First-principles data

PBE run on TaMoN2 (tantalum molybdenum nitride) (P3m1) finished: volume per atom = 12.6 A^3/atom
HSE06@PBE run on Mg2SO (P4/mmm), -1% biaxial strain in the (001) plane finished: theoretical lowest direct bandgap = 4.683 eV
PBE run on fcc Ru finished: mean density of states in a window of roughly ±0.2 eV centred on EF = 1.051 states/eV per atom, mean Fermi velocity ⟨vF⟩ = 6.956 10⁵ m/s
r2SCAN+rVV10 run on ZrSi3C2Ge2 (Cmm2), at 5 GPa finished: mean density of states in a window of roughly ±0.2 eV centred on EF = 0.208 states/eV per atom